Within r2SCAN meta-GGA, an O atom (bonded to 3 In and 1 Zn; 3.94 Å from the defect) at interstitial H (charge -1; as H on metal; nearest metals Ga at 1.6 Å, Zn at 2.3 Å, Zn at 2.5 Å, In at 3.1 Å and Ga at 3.1 Å) in amorphous InGaZnO4 (cooled at 270 K/ps) (remark: not checked against measurements; a learned potential made the glass; usually not the lowest form at this charge; without the cell's charged background, about 0.2 eV higher per unit of positive charge; with the core hole its sign may differ) is found to have an initial-state O 1s binding-energy shift (relative to its element's mean in the defect-free film) of -0.07 eV and an initial-state O 1s binding-energy shift (relative to the same atom without the defect) of -0.25 eV.

the gas-phase reaction Y(OMe)3 + H2O → Y(OH)(OMe)2 + MeOH was studied in transition-state theory on PBE0-D3(BJ) (remark: not checked against measurements; the saddle lies below the separated products; the reactants first form a complex; the barrier from the reactants' complex may be much higher), where its log10 of the rate per molecule in s⁻¹ under 100 Pa of the co-reactant (200 °C) equals 6.5, its log10 of the rate per molecule in s⁻¹ under 100 Pa of the co-reactant (300 °C) equals 6.7 and its log10 of the rate per molecule in s⁻¹ under 100 Pa of the co-reactant (400 °C) equals 6.8.

Ar in an interstitial position (Ar(i)) in α-aluminium oxide (with the pure elements as reservoirs) was studied in HSE06 hybrid DFT (remark: a lower state may be missing; the guest may have taken a host atom's site; not checked against measurements), where its formation energy with Fermi level at valence band top (charge +2) equals 7.54 eV.

Within rev-vdW-DF2//r2SCAN+rVV10, the reaction H2S(g) → SH* + H* (dissociative adsorption) at the two atoms of one dimer (bare Ge and bare Ge) on hydrogen-passivated (2×1) reconstruction of the germanium (001) surface, outside the reaction site (2.56 nm² cell) (remark: not checked against measurements) is found to have an adsorption energy before reaction (negative if bound) of -0.59 eV and a reaction energy (from the separated reactants to the product) of -1.49 eV.

Within transition-state theory on HSE06-D3(BJ)//r2SCAN+rVV10, the ligand transfer O* + TiF4 → O-TiF3* + F*, which hands F to a top Hf atom (originally bonded to 5 O) on bare amorphous HfO2 surface (1.19 nm² cell) (remark: not checked against measurements; a higher saddle may lie on the way; a ligand has nearly transferred in the adsorbed state; one patch of a glass that a learned potential made) is found to have a log10 of the rate constant of crossing the barrier in s⁻¹ (from the adsorbed state, 150 °C) of 1.6, a log10 of the rate constant of crossing the barrier in s⁻¹ (from the adsorbed state, 250 °C) of 3.7 and a log10 of the rate constant of crossing the barrier in s⁻¹ (from the adsorbed state, 350 °C) of 5.1.

Within r2SCAN-D4//ωB97X-D3(BJ), the formation of Mo(SiCl2F)F5 from MoF6 and SiCl2 via gas-phase insertion (remark: the same calculation in ωB97M-V missed its lab check on activation energies) is found to have an activation enthalpy at 298 K (from separated reactants, singlet path) of 28.3 kJ/mol.

SiCl3/Mo(111) was studied in rev-vdW-DF2 (remark: this method missed its lab check; some starts fell apart, so it may be short-lived), where its formation energy (against HCl(g), SiH4(g) and H2(g)) equals -5.03 eV.

Within scalar-relativistic ωB97M-V, an isolated pair of neutral Ca and Sr atoms (lowest electronic state found, spin-unrestricted) (remark: unlike r2SCAN's) is found to have a net number of unpaired spins (0.9 Å apart) of 2 and a net number of unpaired spins (1.2 Å apart) of 2.

Within ωB97M-V//ωB97X-D3(BJ), the gas-phase dissociative electron attachment e⁻ + ZnCl2(NHMe2) → ZnCl2⁻ + HNMe2 (remark: not checked against measurements) is found to have a thermochemical threshold energy at 0 K of -0.05 eV.

thermal ALD of RuSi using Ru3(CO)12 followed by SiH4 on Ru/Si-terminated CsCl-type RuSi(110) (doses: 10 Pa for 2 s then 100 Pa for 10 s, with 5 s purges) was studied in a mean-field microkinetic model on optB88-vdW//rev-vdW-DF2 (worse than guessing on published processes) (remark: this model missed its lab check; growth from the precursor alone may be false; the model has no sink for the precursor's carbon, so any that stays limits growth; unlimited, CVD-like growth from an endless supply of gas, off the film's composition), where its net Ru growth per cycle (300 °C) equals 74000 atoms/nm² and its net Si growth per cycle (300 °C) equals 110000 atoms/nm².

Within HSE06+rVV10 on r2SCAN+rVV10 geometries, Li single atom + 2 V_S (adjacent, both top layer) in free-standing 1H-WS2 monolayer (remark: the same calculation in r2SCAN+rVV10 missed its lab check) is found to have a binding energy (at its deepest site, against the free atom, positive if bound) of 2.55 eV, an energy relative to the free atom (at the transition state for passing through) of 2.85 eV, an energy relative to an adatom on the pristine sheet (at its deepest site) of -1.13 eV and an energy relative to an adatom on the pristine sheet (at the transition state for passing through) of 4.28 eV.

The band of the rock of AsH2 bonded to Ge (one mode per cell) at the reacting site after the step AsH3(g) → AsH2* + H* (at neighbouring atoms of two dimers in one row (bare Ge and bare Ge)) on clean, 2×1-reconstructed (001) face of silicon (2.4 nm² cell) was studied in DFT (PBEsol) (remark: not checked against measurements; the product may have lower forms; rough, from few k-points), where its infrared intensity (per cell, summed over both in-plane directions) equals 34 km/mol.

The reaction EtSH → SEt* + H* (dissociative adsorption) on bare W(110) (1.13 nm² cell) was studied in transition-state theory on r2SCAN+rVV10 (remark: this method missed its lab check on barriers), where its log10 of the rate constant of crossing the barrier in s⁻¹ (from the adsorbed state, 100 °C) equals 10.6, its log10 of the rate constant of crossing the barrier in s⁻¹ (from the adsorbed state, 200 °C) equals 11.0, its log10 of the rate constant of crossing the barrier in s⁻¹ (from the adsorbed state, 300 °C) equals 11.3 and its log10 of the rate constant of crossing the barrier in s⁻¹ (from the adsorbed state, 400 °C) equals 11.5.

the reaction ZrCl(OH)3(g) → ZrCl(OH)2(g) + OH(g) was studied in ωB97M-V//ωB97X-D3(BJ) (remark: not checked against measurements), where its bond dissociation energy at 0 K equals 5.38 eV.

Within DD-PBE0 on HSE06 geometries, C on Si's site next to N on O's site in α-quartz SiO2 [P3221] (charge 0, spin 1/2, about C1 symmetry, nucleus: Si with 4 O at 1.61 to 1.64 Å, 3.62 Å from the atom with the most spin) is found to have a net spin on the atom (in its Voronoi cell) of 0.002 electrons.

HBr adsorbed on bare Ti-terminated TiN(111) (coverage 1.08 per nm², intact) was studied in vdW-DF2 (remark: at best metastable, as a reacted form is lower in r2SCAN+rVV10), where its shortest bond from adsorbate Br to surface Ti equals 2.74 Å.

Within PBE0-D3(BJ)//ωB97X-D3(BJ), H atom loss on electron ionization of gaseous RuH4 leaving a rearranged RuH3⁺ cation and 2 free electrons (remark: not checked against measurements) is found to have a thermochemical threshold energy at 0 K of 10.52 eV.

Ni substituting for Ga (NiGa) in beta-gallia (on the Ga site with 6 O neighbours at a mean 2.00 Å, net spin 0 μB at charge +1 and 1 μB at charge 0) was studied in HISS (remark: such values missed their lab check), where its relaxation energy (charge +1, from the geometry of charge 0) equals 1.13 eV, its Huang Rhys factor (charge +1, from the geometry of charge 0) equals 22, its effective phonon energy (charge +1, along the +1/0 configuration coordinate) equals 47 meV, its relaxation energy (charge 0, from the geometry of charge +1) equals 1.16 eV, its Huang Rhys factor (charge 0, from the geometry of charge +1) equals 24 and its effective phonon energy (charge 0, along the +1/0 configuration coordinate) equals 42 meV.

Rh/Rh(111), single adatom at a B-type step with alternating Rh and Ru edge atoms was studied in RPBE (remark: the added element's arrangement is assumed), where its energy at the step's foot relative to the terrace equals -0.899 eV.

Within DFT-LDA, polar orthorhombic (Pca21) HfO2 with Sc on 12.5% of the cation sites and compensating vacancies on 3.12% of the O sites (stress-free, one quasi-random Hf28Sc4O62 cell, uniform polarization reversal with oxygen crossing the cation planes, through Pbcm) (remark: not checked against measurements) is found to have a switching barrier of 161.2 meV per formula unit, an energy of the reversed state relative to the start, with the dopants left in place of 6.6 meV per formula unit and a spontaneous polarization (half the charge switched along c) of 69.7 μC/cm².

Within r2SCAN+rVV10, baddeleyite-type TiO2 with 5 Zr for Ti in 8 formula units (one quasi-random cell, stress-free) (remark: not checked against measurements; these methods wrongly put other TiO2 phases below rutile; the baddeleyite-type cell's phonons weren't tested) is found to have an energy relative to the rutile phase of -92.3 meV per formula unit.

An ordered monolayer of the sulfonic acid C18H38O3S (R-SO3H → RSO3* + ½ H2, R = octadecyl) on unmodified ruthenium (0001) (3.17 molecules per nm², 1 per cell) was studied in rev-vdW-DF2 (remark: not checked against measurements), where its reaction energy per molecule (from the uncoated surface and the gas, negative if favourable) equals -3.13 eV, its reaction energy per area (from the uncoated surface and the gas, negative if favourable) equals -9.9 eV/nm² and its work function of the uncoated surface equals 5.38 eV.

HfCl3⁻ formation through loss of neutral CF3 in DEA to gaseous Hf(CF3)Cl3 was studied in r2SCAN-D4//ωB97X-D3(BJ) (remark: not checked against measurements), where its thermochemical threshold energy at 0 K equals 1.88 eV.

Within r2SCAN+rVV10, ZrO2:La,Ta (6.25 and 6.25 cat%, respectively) in the monoclinic P21/c phase (stress-free, one quasi-random Zr28La2Ta2O64 cell) is found to have a mean Bader charge of La of 2.14 e, a mean Bader charge of Zr of 2.68 e, a mean Bader charge of Ta of 3.03 e and a mean Bader charge of O of -1.33 e.

Li in an interstitial position (Li(i)) in cobalt disilicide [Fm-3m] was studied in r2SCAN meta-GGA (remark: not checked against measurements), where its solution energy (against bulk Li) equals -0.16 eV.

A Zn atom (bonded to 4 O; 3.84 Å from the defect) at an O vacancy (charge 0; the missing O was bonded to 1 In, 1 Ga and 2 Zn; nearest metals Ga at 1.7 Å, In at 1.9 Å, Zn at 2.4 Å, Zn at 2.9 Å and Zn at 2.9 Å) in non-crystalline In–Ga–Zn oxide with [In]:[Ga]:[Zn] = 3:1:2 was studied in r2SCAN meta-GGA (remark: such values missed their lab check; a learned potential made the glass; includes a lasting rearrangement of the glass), where its quadrupole coupling C_Q of ⁶⁷Zn equals 22.5 MHz and its field-gradient asymmetry η equals 0.81.

Au_6/β-Si3N4(0001) (bare surface) (unreacted with the surface) was studied in HSE06+D3(BJ)//r2SCAN+rVV10 (remark: the same calculation in r2SCAN+rVV10 missed its lab check; the surface is metastable, as it has a lower form; the flat form isn't level), where its energy of the heaped or upright form less the flat-lying form equals -0.22 eV.

Within rev-vdW-DF2, diffusion of the Al self-interstitial along the coincidence interface of NiAl(110) with two sheets of graphene (matched at 9:20 surface cells, rotated by 30°, graphene strained by 0.8% and -1.2%) (remark: the same calculation in r2SCAN missed its lab check; an idealized interface; the defect's lowest form includes an antisite, and might come apart) is found to have a segregation energy from the same defect in bulk NiAl (negative if bound) of -4.32 eV.

Within r2SCAN+rVV10, pseudomorphic Ta on Ir(111) (1 monolayer) is found to have a work function of 5.57 eV, a shortest distance from the first layer to substrate Ir of 2.75 Å, a Bader charge per atom of the first layer of 0.45 e, a magnitude of the top layer's Hirshfeld spin moment per atom of 0.00 μB and a top layer's d-band centre relative to the Fermi level of 0.95 eV.

the reaction C2H5* → CH3CH* + H* on Si/Ti-terminated Ti5Si3(0001) was studied in harmonic transition-state theory on optB88-vdW//rev-vdW-DF2 (remark: the same calculation in rev-vdW-DF2 missed its lab check on barriers; the program warned about an electronic state; its magnetic state may differ from rev-vdW-DF2's; the barrier may be too low, as DFT didn't follow the whole path), where its log10 of the forward rate constant in s⁻¹ (200 °C) equals 4.1, its log10 of the forward rate constant in s⁻¹ (300 °C) equals 5.7, its log10 of the forward rate constant in s⁻¹ (400 °C) equals 6.9 and its log10 of the backward rate constant in s⁻¹ (300 °C, per site at unit coverages) equals -1.6.

Within transition-state theory on r2SCAN+rVV10 with PBEsol's prefactor, an Cu self-adatom at a close-packed step on Cu(100), Co impurities filling alternate edge positions (remark: this method missed its lab check on barriers; the added element's arrangement is assumed; the prefactor is assumed, and may be tenfold off) is found to have a rate per path of descending the step by exchange (25 °C) of 45000 s⁻¹, a rate per path of descending the step by exchange (100 °C) of 1.8e+06 s⁻¹, a rate per path of descending the step by exchange (250 °C) of 1.1e+08 s⁻¹ and a rate per path of descending the step by exchange (400 °C) of 1.2e+09 s⁻¹.

Within harmonic transition-state theory on r2SCAN+rVV10//rev-vdW-DF2, splitting of chemisorbed CH3NCH2 into adsorbed CH3NCH and a hydrogen adatom on Al-terminated Al3Ti(110) (remark: the same calculation in rev-vdW-DF2 missed its lab check on barriers) is found to have a log10 of the forward rate constant in s⁻¹ (200 °C) of 8.8, a log10 of the forward rate constant in s⁻¹ (300 °C) of 9.6, a log10 of the forward rate constant in s⁻¹ (400 °C) of 10.2, a log10 of the backward rate constant in s⁻¹ (300 °C, per site at unit coverages) of 10.0 and a log10 of the reaction probability per collision from the gas (300 °C) of 0.0.